Simulation summary

* isolated Hf adatom on Cu(100): transition-state theory on PBEsol with r2SCAN+rVV10's prefactor (remark: the same calculation in r2SCAN+rVV10 missed its lab check on barriers; the prefactor is assumed, and may be tenfold off) adatom-surface atom exchange rate per path at 25 °C 0.56 s⁻¹, adatom-surface atom exchange rate per path at 100 °C 180 s⁻¹, adatom-surface atom exchange rate per path at 250 °C 130000 s⁻¹, adatom-surface atom exchange rate per path at 400 °C 5.2e+06 s⁻¹